First-principles data

| formula | space group | theory | remark | longitudinal sound velocity vl (polycrystalline) [km s⁻¹] | transverse acoustic velocity vT in polycrystalline form [km s⁻¹] | elastic-constant Debye temperature TD [K] |
|---|---|---|---|---|---|---|
| TiV₃C₄ | Pm3̄m, cubic | PBEsol | - | 10.31 | 6.249 | 988.4 |
| SrCaZnGa | F4̄3m, cubic | SevenNet-0 (machine-learned potential) | - | 3.557 | 1.851 | 204.8 |
| Mg₂ZnC₃N₆ | C2/m, monoclinic | PBEsol | - | 6.933 | 3.021 | 460.5 |
| ordered LaCuAl₂.₅Ga₀.₅ | Amm2, orthorhombic | HSE06 | - | 5.637 | 3.408 | 416.2 |
| Pd7Sb | Fm-3m | GFN1-xTB (tight binding) | - | 3.934 | 1.278 | 175.7 |
| MgGeF₆ | Fm3̄m, cubic | PET-MAD-S 1.6 (machine-learned potential) | - | 6.772 | 3.790 | 529.3 |
| CaPd₇ | Fm3̄m, cubic | SevenNet-l3i5 (machine-learned potential) | - | 4.431 | 2.022 | 267.3 |
| Ba₂RuGaO₆ | Fm3̄m, cubic | MACE-MPA-0 (machine-learned potential) | not the ground state | 5.814 | 3.174 | 445.4 |
| Cu₅NiSn₃Sb₃ | R3, rhombohedral | PBEsol | - | 4.210 | 2.128 | 269.6 |
| Ba₂NiSi₃ | Pmm2, orthorhombic | PBEsol | - | 4.761 | 2.712 | 312.1 |
| Hf₂Rh₆C | Fm3̄m, cubic | MACE-MPA-0 (machine-learned potential) | - | 5.486 | 2.914 | 398.4 |
| Cd₃SnSe₄ | Pm3̄m, cubic | PBEsol | - | 3.965 | 2.098 | 244.9 |
| LiNbIrIn | F-43m | PET-OMat-S (machine-learned potential) | - | 4.838 | 2.550 | 335.8 |
| NiIr₃ | Pm3̄m, cubic | MACE-MPA-0 (machine-learned potential) | - | 5.420 | 2.939 | 407.1 |
| Ti₂Al₃ | C2/m, monoclinic | PBEsol | - | 7.158 | 3.926 | 518.1 |
| TaZrCrRu | P4mm, tetragonal | PBEsol | - | 5.368 | 2.778 | 369.8 |